Relaxed structures from a DFT study of these cases:
- solid La(iPr-guan)3; molecular crystal, hypothetical packing copied from the Nd analogue
- gaseous La(iPr-guan)3; hypothetical packing copied from the Nd analogue

They can include metastable forms, forms that only their symmetry keeps from distorting, and reference structures, such as a clean host or a free molecule. Many lattices were held, and may come from another functional.

The crystal (LaC27H60N9), relaxed in rev-vdW-DF2 with the lattice free:
{"group": "C2/c", "cell": {"a": 18.804, "b": 12.713, "c": 28.656, "beta": 92.63}, "sites": [["C", "8f", 0.0034, 0.2828, 0.1345], ["C", "8f", 0.0065, 0.3574, 0.8148], ["C", "8f", 0.0074, 0.2453, 0.932], ["C", "8f", 0.0162, 0.2775, 0.3143], ["C", "8f", 0.0326, 0.3774, 0.3902], ["C", "8f", 0.0607, 0.3179, 0.6624], ["C", "8f", 0.0669, 0.0567, 0.1192], ["C", "8f", 0.074, 0.0588, 0.8027], ["C", "8f", 0.0954, 0.3659, 0.5836], ["C", "8f", 0.0985, 0.4512, 0.9974], ["C", "8f", 0.1014, 0.0969, 0.0397], ["C", "8f", 0.105, 0.2101, 0.5316], ["C", "8f", 0.1169, 0.2324, 0.1022], ["C", "8f", 0.1217, 0.3011, 0.6992], ["C", "8f", 0.1283, 0.0392, 0.4215], ["C", "8f", 0.1306, 0.4408, 0.5096], ["C", "8f", 0.133, 0.0189, 0.2369], ["C", "8f", 0.1582, 0.077, 0.3756], ["C", "8f", 0.1789, 0.4458, 0.2832], ["C", "8f", 0.199, 0.1808, 0.3839], ["C", "8f", 0.201, 0.2794, 0.2381], ["C", "8f", 0.202, 0.2216, 0.9389], ["C", "8f", 0.2021, 0.428, 0.4867], ["C", "8f", 0.204, 0.0233, 0.8107], ["C", "8f", 0.2285, 0.3902, 0.2501], ["C", "8f", 0.2356, 0.3634, 0.883], ["C", "8f", 0.2381, 0.2066, 0.0761], ["H", "8f", 0.0013, 0.3498, 0.2043], ["H", "8f", 0.0043, 0.4333, 0.7028], ["H", "8f", 0.0102, 0.2105, 0.2038], ["H", "8f", 0.0119, 0.452, 0.3753], ["H", "8f", 0.0128, 0.1667, 0.9157], ["H", "8f", 0.014, 0.025, 0.1082], ["H", "8f", 0.0165, 0.2109, 0.3835], ["H", "8f", 0.0218, 0.3768, 0.4277], ["H", "8f", 0.0246, 0.3015, 0.7886], ["H", "8f", 0.0343, 0.3035, 0.9107], ["H", "8f", 0.0344, 0.0052, 0.3059], ["H", "8f", 0.0354, 0.2425, 0.9668], ["H", "8f", 0.0459, 0.4423, 0.0125], ["H", "8f", 0.0491, 0.2404, 0.6462], ["H", "8f", 0.0495, 0.1196, 0.7794], ["H", "8f", 0.0505, 0.37, 0.841], ["H", "8f", 0.0513, 0.0611, 0.0253], ["H", "8f", 0.0637, 0.0925, 0.1538], ["H", "8f", 0.0742, 0.2697, 0.3111], ["H", "8f", 0.0833, 0.2146, 0.495], ["H", "8f", 0.085, 0.0941, 0.8373], ["H", "8f", 0.0908, 0.3763, 0.3868], ["H", "8f", 0.0917, 0.4412, 0.9592], ["H", "8f", 0.0921, 0.0983, 0.4355], ["H", "8f", 0.0929, 0.0829, 0.2351], ["H", "8f", 0.0933, 0.381, 0.4948], ["H", "8f", 0.099, 0.0354, 0.9168], ["H", "8f", 0.1024, 0.1269, 0.5426], ["H", "8f", 0.1047, 0.0106, 0.622], ["H", "8f", 0.1063, 0.246, 0.7267], ["H", "8f", 0.1132, 0.0937, 0.3505], ["H", "8f", 0.1151, 0.1631, 0.0172], ["H", "8f", 0.1157, 0.0422, 0.7112], ["H", "8f", 0.1247, 0.4521, 0.2669], ["H", "8f", 0.1333, 0.3878, 0.0117], ["H", "8f", 0.1377, 0.376, 0.7161], ["H", "8f", 0.1438, 0.0365, 0.0382], ["H", "8f", 0.1491, 0.2826, 0.2185], ["H", "8f", 0.1568, 0.2678, 0.9507], ["H", "8f", 0.1612, 0.234, 0.5325], ["H", "8f", 0.1651, 0.2409, 0.3994], ["H", "8f", 0.1688, 0.2685, 0.6827], ["H", "8f", 0.172, 0.0258, 0.4478], ["H", "8f", 0.1754, 0.4022, 0.3163], ["H", "8f", 0.1835, 0.1711, 0.9094], ["H", "8f", 0.1839, 0.052, 0.2267], ["H", "8f", 0.1903, 0.4128, 0.8929], ["H", "8f", 0.1946, 0.2324, 0.27], ["H", "8f", 0.1958, 0.4337, 0.4483], ["H", "8f", 0.1977, 0.4739, 0.7914], ["H", "8f", 0.2176, 0.314, 0.853], ["H", "8f", 0.2178, 0.2119, 0.3507], ["H", "8f", 0.2188, 0.1193, 0.7318], ["H", "8f", 0.2211, 0.1699, 0.9677], ["H", "8f", 0.2221, 0.0839, 0.1285], ["H", "8f", 0.224, 0.1543, 0.0462], ["H", "8f", 0.2271, 0.3517, 0.4956], ["H", "8f", 0.2389, 0.2377, 0.2163], ["H", "8f", 0.2391, 0.4907, 0.499], ["H", "8f", 0.2459, 0.1674, 0.4078], ["La", "8f", 0.1659, 0.4486, 0.1282], ["N", "8f", 0.0661, 0.2747, 0.5632], ["N", "8f", 0.0806, 0.2918, 0.1316], ["N", "8f", 0.0826, 0.3938, 0.6276], ["N", "8f", 0.091, 0.1344, 0.0865], ["N", "8f", 0.139, 0.4292, 0.5603], ["N", "8f", 0.1397, 0.0221, 0.7839], ["N", "8f", 0.1784, 0.2732, 0.0883], ["N", "8f", 0.2057, 0.0021, 0.8568], ["N", "8f", 0.2336, 0.4522, 0.2073]]}

A free molecule (27 C, 60 H, 1 La and 9 N atoms), relaxed in rev-vdW-DF2:
97
pbc="F F F"
H -2.031 0.429 -4.457
H -1.844 -0.892 -5.646
H -0.951 0.64 -5.871
H 1.215 -0.787 -5.824
H 0.327 -2.306 -5.51
H 1.545 -1.718 -4.334
H 5.355 1.409 2.259
H 3.961 0.463 2.87
H 4.354 2.05 3.594
H 3.661 4.162 2.26
H 3.003 3.847 0.623
H 4.736 3.568 0.962
H -3.326 -3.301 3.717
H -2.85 -3.46 1.997
H -4.542 -3.075 2.426
H -5.056 -0.634 3.133
H -3.622 0.427 3.304
H -3.908 -0.89 4.479
H 1.212 2.772 -1.603
H 1.366 3.558 -3.204
H 1.987 1.902 -2.957
H -1.151 3.96 -3.339
H -2.289 2.599 -3.114
H -1.358 3.222 -1.729
H -1.341 -3.082 -0.601
H -1.651 -4.297 -1.879
H -2.267 -2.63 -2.061
H 1.979 -3.413 -2.455
H 0.843 -4.763 -2.162
H 1.206 -3.6 -0.861
H -1.075 1.948 2.597
H -0.581 3.244 3.73
H 0.366 1.732 3.631
H 0.55 4.601 0.386
H -0.966 3.71 0.672
H -0.437 4.953 1.835
H 2.819 -0.869 -1.719
H 4.605 -0.754 -1.715
H 3.613 0.729 -1.644
H 3.85 -1.869 1.818
H 4.784 -2.256 0.343
H 3.012 -2.445 0.355
H 1.388 -1.151 2.906
H 1.04 -2.065 4.406
H 0.07 -0.624 3.991
H 1.089 -3.384 1.586
H -0.439 -4.288 1.73
H 0.704 -4.236 3.104
H -3.009 0.406 -1.571
H -4.781 0.317 -1.336
H -3.757 -1.097 -0.963
H -3.659 2.374 1.633
H -4.759 2.342 0.223
H -3 2.503 -0.017
H -0.148 1.839 -4.191
H -0.275 -2.961 -3.476
H 1.536 3.554 2.448
H 4.533 0.214 0.585
H -1.204 -2.68 3.507
H -4.439 0.037 1.119
N -0.239 -0.633 -4.315
N 3.417 2.115 1.715
N -3.175 -1.489 2.603
N -0.427 0.767 -2.376
N 0.179 -1.417 -2.088
N 1.122 2.028 1.026
N 2.414 0.166 0.743
N -0.969 -1.627 1.675
N -2.316 0.098 1.023
C -1.312 -0.081 -5.111
C 0.754 -1.404 -5.028
C 4.319 1.476 2.647
C 3.713 3.491 1.381
C -3.482 -2.899 2.697
C -3.984 -0.604 3.412
C 1.176 2.599 -2.693
C -1.312 3.007 -2.81
C -1.423 -3.234 -1.692
C 1.045 -3.701 -1.947
C -0.207 2.466 3.042
C -0.084 4.152 1.166
C 3.68 -0.316 -1.304
C 3.845 -1.82 0.717
C 0.583 -1.505 3.573
C 0.272 -3.649 2.278
C -3.808 0.002 -0.925
C -3.776 2.016 0.598
C -0.185 2.014 -3.1
C -0.12 -2.816 -2.391
C 0.677 3.076 1.943
C 3.67 -0.38 0.231
C -0.411 -2.382 2.796
C -3.631 0.495 0.52
C -0.163 -0.428 -2.929
C 2.32 1.438 1.162
C -2.156 -1.007 1.769
La -0.001 0.005 0
